Computed values

Task: estimate the HSE06 result for C on As's site in zinc-blende InAs (F-43m) (charge -1).
Answer: isotropic on-site force constant of C 12.4 eV/Å²